1. alpha-Al2O3 [R-3c, rhombohedral], P_{Al}, q = -2, point group C3: PBEsol at r2SCAN's lattice average distance between the defect P atom and 3 neighboring O atoms 1.932 Å